Pb2SnSeTe2 [P3m1], (11-20) slab, 6.7 Å film | PBEsol | valence band maximum below the vacuum level: 4.48 eV